Simulation summary

orthorhombic Fe3CoP2 in Pmc2_1
functional: r2SCAN
density of states at the Fermi energy: 0.18 per eV per atom